First-principles data

rev-vdW-DF2 run on RhNiAl2 [Cm] finished: density of states N(E) averaged over approximately EF ± 0.2 eV = 0.397 states/eV per atom, average electron speed at the Fermi level = 4.786 10⁵ m/s